When a NaCl-type MgO–BeO superlattice with (110) orientation (3 and 1 cation planes in turn, stress-free) is calculated with HSE06 on r²SCAN+rVV10 geometries (remark: not checked against measurements), the energy ΔE relative to a phase-separated mixture of 0.75 MgO (B1) and 0.25 BeO (B4) is 250.1 meV per formula unit.
When a (111) superlattice of rock-salt MgO and BeO (3 and 1 cation planes in turn, stress-free) is calculated with r²SCAN+rVV10 (remark: not checked against measurements; the rock-salt cell is probably only metastable), the energy ΔE relative to a phase-separated mixture of 0.75 MgO (B1) and 0.25 BeO (B4) is 264.8 meV per formula unit.